Q: What does r2SCAN give for Al1 Pd5 Ti1 (space group P4/mmm)?
A: The colour CIELAB (L*) is 85, the colour CIELAB (a*) is -2, the colour CIELAB (b*) is -3 and the colour CIELAB (C*) is 3.

Task: estimate the r2SCAN result for Mg1 Pd12 Zr3 (space group P4/mmm).
Answer: colour CIELAB (L*) 84, colour CIELAB (a*) -3, colour CIELAB (b*) 0.00 and colour CIELAB (C*) 3

Q: What does r2SCAN give for Pt2 Rh1 Sc8 (space group C2/m)?
A: The colour CIELAB (L*) is 74, the colour CIELAB (a*) is 1, the colour CIELAB (b*) is 10 and the colour CIELAB (C*) is 10.

Q: What does r2SCAN give for Sc3Au2Ga4 (space group C2/m)?
A: The colour CIELAB (L*) is 77, the colour CIELAB (a*) is 0.00, the colour CIELAB (b*) is 1 and the colour CIELAB (C*) is 1.

Task: estimate the r2SCAN result for Ti4ZnPN2 (space group P-6m2).
Answer: colour CIELAB (L*) 77, colour CIELAB (a*) 0.00, colour CIELAB (b*) -2 and colour CIELAB (C*) 2

Task: estimate the r2SCAN result for Y6Rh5Au (space group Cmmm).
Answer: colour CIELAB (L*) 72, colour CIELAB (a*) 9, colour CIELAB (b*) 10 and colour CIELAB (C*) 13

Q: What does r2SCAN give for Al1 Ga2 Ge2 Pt1 Sc3 (space group Amm2)?
A: The colour CIELAB (L*) is 77, the colour CIELAB (a*) is -2, the colour CIELAB (b*) is 0.00 and the colour CIELAB (C*) is 2.

Q: What does r2SCAN+rVV10 give for Br3 Ru1 Y3 (space group P21/m)?
A: The colour CIELAB (L*) is 65, the colour CIELAB (a*) is -3, the colour CIELAB (b*) is 9 and the colour CIELAB (C*) is 10.

Q: What does r2SCAN give for Al1 B4 V1 (space group P6/mmm)?
A: The colour CIELAB (L*) is 79, the colour CIELAB (a*) is -3, the colour CIELAB (b*) is 6 and the colour CIELAB (C*) is 7.

Task: estimate the r2SCAN result for Sc2Ru5SiB2 (space group P4/mbm).
Answer: colour CIELAB (L*) 69, colour CIELAB (a*) 5, colour CIELAB (b*) -2 and colour CIELAB (C*) 6

Q: What does r2SCAN give for Ca2Pt7ZnP3 (space group I-4m2)?
A: The colour CIELAB (L*) is 79, the colour CIELAB (a*) is 2, the colour CIELAB (b*) is 4 and the colour CIELAB (C*) is 5.

Task: estimate the r2SCAN result for TaCo2B2 (space group I4/mmm).
Answer: colour CIELAB (L*) 79, colour CIELAB (a*) 1, colour CIELAB (b*) 5 and colour CIELAB (C*) 6

Task: estimate the r2SCAN result for Co1 Rh2 Zn1 (space group P4/mmm).
Answer: colour CIELAB (L*) 83, colour CIELAB (a*) 1, colour CIELAB (b*) 0.00 and colour CIELAB (C*) 1

Q: What does r2SCAN give for Cu2 Ni3 Zn4 (space group C2/m)?
A: The colour CIELAB (L*) is 80, the colour CIELAB (a*) is 2, the colour CIELAB (b*) is 8 and the colour CIELAB (C*) is 9.

Q: What does r2SCAN give for VSiAs (space group P4/nmm)?
A: The colour CIELAB (L*) is 77, the colour CIELAB (a*) is -1, the colour CIELAB (b*) is -2 and the colour CIELAB (C*) is 2.

Q: What does r2SCAN give for Nb3 Pt2 Rh3 (space group Pmmm)?
A: The colour CIELAB (L*) is 84, the colour CIELAB (a*) is 0.00, the colour CIELAB (b*) is 2 and the colour CIELAB (C*) is 2.

Q: What does r2SCAN+rVV10 give for Y2TeSe (space group R3m)?
A: The colour CIELAB (L*) is 68, the colour CIELAB (a*) is 17, the colour CIELAB (b*) is 26 and the colour CIELAB (C*) is 31.

Task: estimate the r2SCAN result for Au3 Ba2 P1 (space group Pmm2).
Answer: colour CIELAB (L*) 67, colour CIELAB (a*) -2, colour CIELAB (b*) -6 and colour CIELAB (C*) 7

Q: What does r2SCAN give for Ba3 Pt2 Sn7 (space group Cmmm)?
A: The colour CIELAB (L*) is 78, the colour CIELAB (a*) is 3, the colour CIELAB (b*) is 7 and the colour CIELAB (C*) is 7.

Task: estimate the r2SCAN result for In3 Zn1 (space group P4/mmm).
Answer: colour CIELAB (L*) 97, colour CIELAB (a*) 0.00, colour CIELAB (b*) 0.00 and colour CIELAB (C*) 0.00

Q: What does r2SCAN give for Y2IrCuC (space group P4/mmm)?
A: The colour CIELAB (L*) is 72, the colour CIELAB (a*) is 0.00, the colour CIELAB (b*) is -3 and the colour CIELAB (C*) is 3.

Q: What does r2SCAN give for Si4 Ta3 Zr2 (space group P21/c)?
A: The colour CIELAB (L*) is 76, the colour CIELAB (a*) is 1, the colour CIELAB (b*) is 4 and the colour CIELAB (C*) is 4.

Q: What does r2SCAN give for Ag3 Al4 Ca2 Sn1 (space group P-4m2)?
A: The colour CIELAB (L*) is 79, the colour CIELAB (a*) is 1, the colour CIELAB (b*) is -2 and the colour CIELAB (C*) is 2.

Task: estimate the r2SCAN result for Cu3 S3 Tl1 (space group Pm-3n).
Answer: colour CIELAB (L*) 47, colour CIELAB (a*) -9, colour CIELAB (b*) -15 and colour CIELAB (C*) 17

Q: What does r2SCAN give for AgAl3 (space group P2/c)?
A: The colour CIELAB (L*) is 91, the colour CIELAB (a*) is -1, the colour CIELAB (b*) is 1 and the colour CIELAB (C*) is 2.

Task: estimate the r2SCAN result for MgPd2Al (space group Fm-3m).
Answer: colour CIELAB (L*) 83, colour CIELAB (a*) 4, colour CIELAB (b*) 30 and colour CIELAB (C*) 31

Task: estimate the r2SCAN result for Ag2 Ga2 Mg1 Zn2 (space group C2/m).
Answer: colour CIELAB (L*) 89, colour CIELAB (a*) 2, colour CIELAB (b*) 0.00 and colour CIELAB (C*) 2

Task: estimate the r2SCAN result for Ga1 Mn1 (space group I41/amd).
Answer: colour CIELAB (L*) 79, colour CIELAB (a*) 1, colour CIELAB (b*) 5 and colour CIELAB (C*) 5

Q: What does r2SCAN give for Ni6 Sc3 Zn2 (space group Im-3m)?
A: The colour CIELAB (L*) is 84, the colour CIELAB (a*) is 5, the colour CIELAB (b*) is 0.00 and the colour CIELAB (C*) is 5.

Task: estimate the r2SCAN result for Ga1 Pt3 Si4 Sr2 (space group P-4m2).
Answer: colour CIELAB (L*) 77, colour CIELAB (a*) 1, colour CIELAB (b*) 3 and colour CIELAB (C*) 4

Q: What does r2SCAN give for Ag5 Mg2 Zn5 (space group C2/m)?
A: The colour CIELAB (L*) is 88, the colour CIELAB (a*) is 1, the colour CIELAB (b*) is 1 and the colour CIELAB (C*) is 1.

Task: estimate the r2SCAN result for Ta1 Ti2 Zn3 (space group P4/mmm).
Answer: colour CIELAB (L*) 76, colour CIELAB (a*) 0.00, colour CIELAB (b*) 0.00 and colour CIELAB (C*) 0.00